Formula & Symmetry & Case & Theory & Remark & Result \\
\hline
antipolar o-ZrO$_{2}$ (Pbca) with Ti substituted at 25% of the cation sites & - & stress-free, one quasi-random Zr24Ti8O64 cell & LDA & not checked against measurements & energy referenced to the polar Pca21 structure -7.3 meV per formula unit \\
antipolar Pbca HfO$_{2}$ co-doped with 12.5% Al and 6.25% Ge on the cation sublattice and charge-compensated by 3.12% vacancies on the O sublattice & - & stress-free, one quasi-random Hf26Al4Ge2O62 cell & r²SCAN+rVV10 & not checked against measurements & shortest pseudocubic lattice parameter 4.986 Å; b$_{pc}$ (a$_{pc}$ ≤ b$_{pc}$ ≤ c$_{pc}$) 5.024 Å; longest pseudocubic lattice constant 5.131 Å \\
TiN & Fm-3m & neutral N vacancy & RPBE on r²SCAN geometries & not checked against measurements & formation energy referenced to N$_{2}$ 2.05 eV \\
Al & Fm-3m & step along [011] on the (100) surface, unreconstructed, one layer high, from the vicinal (5 -1 1) surface with terraces 7.1 Å wide & GGA-PBEsol & - & reduction in step energy per period due to relaxation 22 meV; number of extra broken bonds per step period relative to the terraces (3.41 Å cutoff) 1; step-edge repeat length 2.84 Å; ledge height 2.01 Å \\
SiO$_{2}$ on the polar planes of SiC (4H polytype, model 2) & - & Si dangling bond (backed by three C) (charge 0; spin moment 1 μB; 0.8 Å into the 4H-SiC from the interface at the Si face (0001) of 4H-SiC; nearest its centre are Si at 0.0 Å, C at 1.9 Å and C at 1.9 Å) in a stack & PBEsol on HSE06 geometries & atoms' shifts narrowly missed their lab check; one small model of the interface & defect-induced initial-state C 1s CLS of a single atom at 3.1 Å from the centre of the defect 0.00 eV; defect-induced initial-state O 1s CLS of a single atom at 3.2 Å from the centre of the defect -0.01 eV; defect-induced initial-state O 1s CLS of a single atom at 3.3 Å from the centre of the defect -0.01 eV; defect-induced initial-state O 1s CLS of a single atom at 3.4 Å from the centre of the defect 0.05 eV \\
nitrogen vacancy with added hydrogen near the interface between Si$_{3}$N$_{4}$ and (001) silicon & - & 0.1 Å into the Si from interface 1 & HSE & one site in one model; shallow levels aren't counted; includes a wider rearrangement of the stack & defect charge stable across the Si bandgap 0.00 e \\
HfO2 on GaAs(110) & - & Hf atom (bonded to 5 O at 1.89 to 2.23 Å; 1.4 Å into the amorphous HfO2 from the interface) in a stack & PBEsol ΔSCF on HSE06 geometries & atoms' shifts narrowly missed their lab check; one small model of the interface; the frozen core made Hf's shifts 21% too large in test molecules & Hf 4f binding energy shift relative to the average inside the amorphous HfO$_{2}$ -0.78 eV; Hf 4f binding energy shift without final-state screening, measured from the average line inside the amorphous HfO$_{2}$ -0.65 eV; final-state contribution to the Hf 4f core-level shift relative to the mean line inside the amorphous HfO$_{2}$ -0.13 eV \\
H-Ge(111) surface with each top Ge atom singly terminated & - & etch step (*Ge)3Ge(OH) + HF(g) → (*Ge)2GeF(OH) + *GeH (HF breaking the Ge-Ge back bond), 1.25 nm² cell & HSE06-D3(BJ)//r²SCAN+rVV10 & its k-points omit Γ, so the gap may be too wide & theoretical band gap of the thin slab at the transition state, including surface states 1.72 eV; theoretical electronic gap of the thin slab model with surface-bound products, counting surface states 1.88 eV \\
an isolated pair of neutral Ne and Tc atoms & - & lowest electronic state found & scalar-relativistic r²SCAN & - & energy separation of the two lowest-lying electronic configurations found at an internuclear distance of 0.9 Å 0.78 eV; energy separation of the two lowest-lying electronic configurations found at an internuclear distance of 1 Å 0.81 eV; energy separation of the two lowest-lying electronic configurations found at an internuclear distance of 1.1 Å 0.37 eV; energy separation of the two lowest-lying electronic configurations found at an internuclear distance of 1.2 Å 0.71 eV; energy separation of the two lowest-lying electronic configurations found at an internuclear distance of 1.3 Å 0.85 eV; energy separation of the two lowest-lying electronic configurations found at an internuclear distance of 1.4 Å 0.79 eV \\
the aqueous conversion of [In(C3H5NO2S)(H2O)4]⁺ (distorted octahedral, singlet, ligand bound by 1 amine N and 1 thiol S) to [In(C3H5NO2S)(H2O)5]⁺ (pentagonal bipyramidal, singlet, ligand bound by 1 amine N and 1 thiol S) & - & balanced by liquid water; ligand, in any protonation state: L-cysteinate & LC-ωPBE-D3(BJ)/SMD//B3LYP-D4 with no outer waters & not checked against measurements & Gibbs energy change under standard-state conditions at 25 °C 32.2 kJ/mol \\
EtSH adsorbed on amorphous SiO2 with 4.1 Si-CH3 per nm² & - & coverage 0.69 per nm², intact & RPBE-D3//r²SCAN+rVV10 & not checked against measurements; one small patch, and a learned potential made the glass & adsorption energy E$_{ads}$ (negative = exothermic) -0.55 eV \\
cyclo[C(C(C)(CH$_{3}$))CHCHC(CO)CHCH]* → cyclo[C(C(C)(CH$_{3}$))CHCHC(C)CHCH]* + O* on Ru(10-11) & - & - & harmonic transition-state theory on optB88-vdW//rev-vdW-DF2 & the same calculation in rev-vdW-DF2 missed its lab check on barriers & log10(k$_{f}$/s⁻¹) at 200 °C 2.9; log10(k$_{f}$/s⁻¹) at 300 °C 4.7; log10(k$_{f}$/s⁻¹) at 400 °C 6.0; log10 k$_{b}$ (s⁻¹ per site, unit coverages) at 300 °C 0.4 \\